{"compound": "AlBP2", "space_group": "Pmn21, #31", "system": "+0.8% uniaxial deformation along [001]", "method": "r2SCAN", "calculated smallest valence-to-conduction band gap at the same k-point [eV]": 0.923}